Simulation summary

According to harmonic transition-state theory on rev-vdW-DF2, the reaction Ru(EtCp)(dmpd)* → Ru(dmpd)* + (EtCp)* on Ru(10-11) (dmpd: 2,4-dimethylpentadienyl) (remark: this method missed its lab check on barriers; a lower path, on which other bonds change too, may exist; DFT didn't follow the whole path) has a lg(k$_{fwd}$/s⁻¹) at 200 °C of -0.2, a lg(k$_{fwd}$/s⁻¹) at 300 °C of 2.2, a lg(k$_{fwd}$/s⁻¹) at 400 °C of 3.9, a log10 of the reverse reaction rate per site in s⁻¹ at unit coverages and 300 °C of -27.9 and a log₁₀ of the surface reaction probability per collision from the gas phase at 300 °C of -0.1.

At the HSE06 level, the Bi$_{\mathrm{Ge}}$–As$_{\mathrm{Ge}}$ pair in germanium-I (ground-state structure at each charge state q) (remark: the pair may not be bound) shows a (+2/0) CTL above the VBM of 0.29 eV, a pressure coefficient of ε(+2/0) − E$_V$ of -14 meV/GPa and a pressure dependence of the (+2/0) level depth below E$_C$, d(E$_C$ − E$_T$)/dP of 64 meV/GPa.

According to HSE06//r2SCAN+rVV10, the reaction OH(surface) + 1/2 Cl2(g) → Cl(surface) + 1/2 O2(g) + 1/2 H2(g) on OH-covered m-ZrO$_2$(001) with 7.5 nm⁻² bridge-bonded OH, after one-for-one Cl-for-OH exchange of 7.5 OH nm⁻² (cell area 1.07 nm²) (remark: not checked against measurements) has an average ΔE of reaction over the coverage range from zero to the present coverage of 1.77 eV.

According to harmonic transition-state theory on RPBE//rev-vdW-DF2, the conversion of adsorbed Ir(acac)3 into adsorbed Ir(CH$_3$C(O)CC(CH$_3$)O)(acac)2 plus adsorbed H on Ir(111) covered beforehand with 3.1 C$_2$H$_5$ per nm² (1.61 nm² cell, acac: acetylacetonate) (remark: the barrier may be too high, as the path starts above the reactants' lowest state; any barrier to entering the layer is left out; may be too fast, as any rise to the separated fragments isn't counted) has a log10 of the reactive uptake coefficient at 300 °C, excluding site blocking by the layer of -48.3.

According to r2SCAN+rVV10, single Sr atom on S-deficient freestanding monolayer GaS, one S atom removed from the top surface (remark: not checked against measurements) has a through-sheet diffusion barrier from above, starting at the landing site of 2.35 eV and a penetration barrier from below, relative to the landing site of 2.11 eV.

At the r2SCAN with half a core hole level, an O atom (neighbours Ga at 1.84 Å (which has 4 O), Zn at 2.01 Å (4 O), Zn at 2.04 Å (4 O), Ga at 2.22 Å (5 O)) in amorphous oxide of Ga and Zn in the atomic ratio 1:1 (quenched sample no. 7, free of defects, convolved with a 1 eV broadening function, energies calibrated on the observed peak of ZnO) (remark: not checked against measurements; a learned potential made the glass) shows an absolute height of the 1st of 3 peaks in the oxygen K-edge absorption spectrum of 1.36 Mb, a maximum cross-section σ$_{max}$ of O K-edge absorption peak 2 of 3 of 0.56 Mb and a σ$_{abs}$ at the 3rd of 3 O K-edge peaks of 0.45 Mb.

According to r²SCAN, a W$_{\mathrm{Si}}$ center in zinc blende carborundum (total spin moment of 1 μB in the +1 charge state and 2 μB in the 0 charge state) (remark: such barriers missed their lab check, and real ones can be far lower) has an E$_b$ (Marcus), electron capture, q = +1 of 0.00 eV and a Marcus barrier height for hole trapping at the defect with charge 0 of 1.08 eV.

According to binary-encounter-Bethe (BEB) theory on G0W0 levels//ωB97X-D3(BJ), gaseous HfO2 (name: hafnium dioxide) (remark: not checked against measurements) has a maximum total ionisation cross section by electron impact of 9.31 Å² and an electron energy at the ionization cross section maximum of 78 eV.